Formula & Case & Functional & Remark & Result \\
\hline
freestanding (010)-oriented antipolar Pbca HfO$_2$ thin film with a thickness of 6 cation layers & -3% biaxially strained bare slab, indexed to a 10.0 × 5.2 × 5.0 Å cell & r2SCAN+rVV10 & not checked against measurements & effective coordination number (ECoN) of cation layer 1, counted from the surface (average of the two surfaces) 5.0; effective coordination number (ECoN) of cation layer 2, counted from the surface (average of the two surfaces) 6.5; effective coordination number (ECoN) of cation layer 3, counted from the surface (average of the two surfaces) 6.8 \\
freestanding (211)-oriented antipolar Pbca ZrO$_2$ thin film with a thickness of 5 cation layers & hkl in the 10.1 × 5.3 × 5.1 Å cell setting, 8 H$_2$O/91 Å² adsorbed on each face & r2SCAN+rVV10 & not checked against measurements & effective coordination number (ECoN) of cation layer 1, counted from the surface (average of the two surfaces) 6.7; effective coordination number (ECoN) of cation layer 2, counted from the surface (average of the two surfaces) 6.8; effective coordination number (ECoN) of cation layer 3, counted from the surface (average of the two surfaces) 6.9 \\
unsupported 10-cation-layer Hf$_{0.5}$Zr$_{0.5}$O$_2$ (100) slab cleaved from the tetragonal P42/nmc phase & bare slab with cations ordered in alternating Hf and Zr planes, Miller indices for a 3.6 × 3.6 × 5.2 Å cell & r2SCAN+rVV10 & not checked against measurements; it may have no barrier to the lower form; only metastable & effective coordination number (ECoN) of cation layer 1, counted from the surface (average of the two surfaces) 5.5; effective coordination number (ECoN) of cation layer 2, counted from the surface (average of the two surfaces) 6.4; effective coordination number (ECoN) of cation layer 3, counted from the surface (average of the two surfaces) 7.1; effective coordination number (ECoN) of cation layer 4, counted from the surface (average of the two surfaces) 6.7; effective coordination number (ECoN) of cation layer 5, counted from the surface (average of the two surfaces) 6.9 \\